- monoclinic LuScTaNbO8 [#3]: DFT (PBEsol) alloy formation enthalpy from the P2 parent compounds LuScTa2O8 and LuScNb2O8 -0.626 meV per atom